Calculated properties

Within GAM, ordered Hf₀.₅Ti₀.₅NiSi [R3m] is found to have a directional harmonic mean hole mass ⟨1/mh*⟩⁻¹ of 0.820 m0. Within MEAM (force field), Co₃Cu₂ [R3̄m] is found to have a C44 of 57.97 GPa, an isotropic Poisson ratio (VRH) of 0.342, a longitudinal sound speed in the polycrystalline material of 5.710 km s⁻¹, an aggregate shear-wave velocity VS of 2.800 km s⁻¹ and an elastic-constant Debye temperature TD of 415.0 K. A (100) slab of MgAg₂SiS₄ [I4̄2m] (d_slab = 13.7 Å) was studied in MS0, where its VBM depth below vacuum equals 6.45 eV. Within HSE06, TaIr8Al27 [Cm] (close pair) is found to have a density of states within about 0.4 eV of the Fermi energy of 0.121 states/eV per atom. MgZr₂N₃ [Pnma] was studied in HSEsol, where its density of states within about 0.4 eV of the Fermi energy equals 0.145 states/eV per atom. A (100) slab of Co₃Cu₄ [I4mm] (d_slab = 5.0 Å) was studied in r²SCAN, where its highest spin magnetic moment among all atomic sites equals 2.066 Bohr magnetons. Substitutional selenium (Se_Ge) (site 1 of 2) in Ge-III (1/48 substitution) was studied in GGA-PBEsol, where its substitution energy E_sub equals 0.61 eV. CaNi₄Si₆ [I4̄2m] was studied in MACE-MPA-0 (machine-learned potential), where its frequency of the lowest Γ-point optical mode (negative values denote imaginary frequencies) equals 87.46 cm^-1.